Simulation summary

Compound	System	Method	Remark	Result
beta-Ga₂O₃	hydrogen–oxygen complex (Hᵢ–Oᵢ), charge -1, C1 but nearly Cs symmetry, local vibrational mode: the 3rd highest of 5, a bend or wag of H across its bond to O	PBEsol at r²SCAN's lattice	-	harmonic frequency 1046 cm^-1
α-cristobalite SiO2(101) with 4.9 single silanols per nm²	band of the bend of CH bonded to two C and Hf (mixed with the rock of CH3 bonded to N; the 3rd highest in wavenumber of 6 such; 2 modes per cell) at the reacting site after the step O-H* + HfCp(NMe2)3 → O-Hf(C5H5)(NMe2)2* + HNMe2, 1.6 nm² cell	rev-vdW-DF2	such values missed their lab check in r2SCAN+rVV10; the product may have lower forms	intensity-weighted ⟨ν̃_harm⟩ 1055 cm^-1